Simulation summary

Compound	Symmetry	Case	Functional	Result
LaNi2As2	#129	under biaxial strain of -2.4% in the (001) plane	GGA-PBE	density of states within about 0.2 eV of the Fermi level 0.482 states/eV per atom; energy relative to the unstrained cell 10.34 meV/atom; mean in-plane stress, positive in tension -3.898 GPa
NaFeO2	R-3m	spins alternating (11-20) planes	HSE	net magnetic moment 0.00 μB/atom